First-principles data

crystal  case  functional  remark  result
the gas-phase reaction CH3CH(CH3)OH → CH3C(CH3)OH + H  -  ωB97M-V//PBE0-D3(BJ)  not checked against measurements  molar reaction enthalpy at 298 K 389.1 kJ mol⁻¹
gas-phase oxidative addition (OA) step [Rh(acac)(CO)] + SiH$_4$ → [RhH(SiH$_3$)(acac)(CO)]  acac: acetylacetonate  r2SCAN-D4//ωB97X-D3(BJ)  the same calculation in ωB97M-V missed its lab check on transition metals' reaction enthalpies; the bond is only partly broken in the product  ΔH of reaction at 298 K -181.9 kJ mol⁻¹
gas-phase reaction ZrCp2Me2 + HF → ZrCpMe2F + CpH  -  r2SCAN-D4//PBE0-D3(BJ)  not checked against measurements  enthalpy change of the reaction at 298 K -21.2 kJ mol⁻¹
gas-phase reaction TiBr3 → TiBr2 + Br  -  optB88-vdW//PBE0-D3(BJ)  not checked against measurements  molar reaction enthalpy at 298 K 394.9 kJ mol⁻¹